Computed values

NiCo₂FeSe₆ (R3, no. 146) | r²SCAN | average on-site plus induced spin moment μs per Fe: 2.26 μB